{"formula": "CuLiO", "sg": "C2/m, #12", "xc": "PBE+U+D3(BJ)", "computed width of the largest electronic gap close to E_F [eV]": 1.644, "computed energy gap between occupied and unoccupied states [eV]": 1.644}